Calculated properties

r²SCAN with HSE06 band edges predicts that β-Ga2O3(100) covered by YAu (remark: this method failed its lab check) has an electron barrier of 0.10 eV and a hole barrier of 4.09 eV.